Within ωB97X-D3(BJ), gaseous OF2⁻ (doublet, much stretched, anion of: oxygen difluoride) is found to have a smallest O–F separation of 1.416 Å and an angle subtended at O by two F atoms of 111 degrees.